{"formula": "orthorhombic Ta2Ru5As(100) slab", "sg": "Pbam", "case": "8.1 Å film", "xc": "HSE06", "D(E) averaged from about 0.2 eV below to about 0.2 eV above EF [states/eV per atom]": 0.464}
{"formula": "rhombohedral CoCu5Al(11-20) slab", "sg": "R3m", "case": "5.1 Å film", "xc": "r²SCAN", "remark": "doubtful", "D(E) averaged from about 0.2 eV below to about 0.2 eV above EF [states/eV per atom]": 0.395}
{"formula": "monoclinic Hf5CN4", "sg": "C2/m", "xc": "MGGAC", "D(E) averaged from about 0.2 eV below to about 0.2 eV above EF [states/eV per atom]": 0.262}
{"formula": "tetragonal Ti3Au4", "sg": "I4/mmm", "xc": "r²SCAN", "D(E) averaged from about 0.2 eV below to about 0.2 eV above EF [states/eV per atom]": 0.516, "DOS spin polarization near EF [%]": 9.16, "max. atomic spin moment ms [Bohr magnetons]": 0.544}
{"formula": "zeta-Fe2N-type CV2(001) slab", "case": "12.5 Å film", "xc": "PBEsol", "D(E) averaged from about 0.2 eV below to about 0.2 eV above EF [states/eV per atom]": 0.504}
{"formula": "orthorhombic AgIn5(010) slab", "sg": "Cmmm", "case": "13.1 Å film", "xc": "r²SCAN", "remark": "doubtful", "D(E) averaged from about 0.2 eV below to about 0.2 eV above EF [states/eV per atom]": 0.399}
{"formula": "rhombohedral Ru2Pt3", "sg": "R-3m", "xc": "HSEsol", "D(E) averaged from about 0.2 eV below to about 0.2 eV above EF [states/eV per atom]": 0.833}
{"formula": "cubic MoAl(110) slab", "sg": "Fd-3m", "case": "6.5 Å film", "xc": "HSEsol", "D(E) averaged from about 0.2 eV below to about 0.2 eV above EF [states/eV per atom]": 0.460}